Simulation summary

[HISS] 4H-SiC in P63mc, C on Si's site next to interstitial F, on the hexagonal site of Si, net spin 0 μB at charge +1 and 1 μB at charge 0 (remark: one charge is never the lowest (negative U); such values missed their lab check): relaxation energy in charge state +1, from the equilibrium geometry of charge state 0 = 0.65 eV, SHR in charge state +1, from the geometry of charge state 0 = 13, energy of the effective phonon mode at charge +1, 1D configuration coordinate for the +1/0 transition = 46 meV, relaxation energy in charge state 0, from the equilibrium geometry of charge state +1 = 0.82 eV, SHR in charge state 0, from the geometry of charge state +1 = 12, energy of the effective phonon mode at charge 0, 1D configuration coordinate for the +1/0 transition = 65 meV